First-principles data

hexagonal Hf2N2Se in P63/mmc (biaxially strained by +0.75% in the (0001) plane) was studied in DFT (r2SCAN) (remark: without LO-TO splitting), where its highest phonon wavenumber at q = 0 (without LO–TO splitting) equals 651 cm-1.